GGA-PBEsol gives a substitutional tin impurity at the arsenic site (Sn_As) (site 2 of 5) in Ga2In4PAs5 [P3m1, no. 156] (1/15 substitution) a calculated energy gap between occupied and unoccupied states of 0.000 eV.